MnBa₃Sb₂O₆ [#164] by HSE06 (remark: doubtful: it includes the strain energy of another functional's geometry) => heat of formation -1.97 eV atom⁻¹
AlCd₂AgTe₄ [#121] by LDA => heat of formation -0.33 eV atom⁻¹
Sn₄HfSSe₉ [#8] by rev-vdW-DF2 (remark: doubtful: it includes the strain energy of another functional's geometry) => heat of formation -0.49 eV atom⁻¹
Pb₃SnLa₄O₄ [#107] by SevenNet-0 (machine-learned potential) => heat of formation -2.18 eV atom⁻¹
HgZn₃S₄ [#186] by vdW-DF2 (remark: doubtful: it includes the strain energy of another functional's geometry) => heat of formation -0.67 eV atom⁻¹
RbK2P [Fm-3m] by PET-MAD-S 1.6 (machine-learned potential) => heat of formation -0.31 eV atom⁻¹
HfRh2Al5 [I4/mmm] by r2SCAN+SOC (remark: doubtful: it includes the strain energy of another functional's geometry) => heat of formation -0.78 eV atom⁻¹
Ni₈Ir₂Fe [#12] by PET-OMat-S (machine-learned potential) => heat of formation -0.02 eV atom⁻¹
Ga₂CdZn₃N₂O₄ [#1] by PBEsol => heat of formation -1.11 eV atom⁻¹
Ga₂AlIn₂P₃S₃ [#25] by vdW-DF => heat of formation -0.62 eV atom⁻¹
Pd₆MgLiSr₆ [#12] by optB88-vdW (remark: doubtful: it includes the strain energy of another functional's geometry) => heat of formation -0.59 eV atom⁻¹
Pd₂Ba₂Se₃S [#6] by PET-OMat-S+D3(BJ) (machine-learned potential) => heat of formation -1.17 eV atom⁻¹